Formula  Space group  Case  Method  Remark  Result
FrCuAs  C2/m, monoclinic  -  r²SCAN  -  electronic density of states near the Fermi level (within about 0.2 eV) 0.624 states/eV per atom
SrZrPdTe₃  P2₁/m, monoclinic  Fe(Pd), 1 out of 4  GGA-PBEsol  doubtful: the moment doesn't fit the electron count, so bands are partly filled on this k-mesh  total spin magnetic moment of the cell 2.217 μ_B; largest atomic spin magnetic moment 2.468 μ_B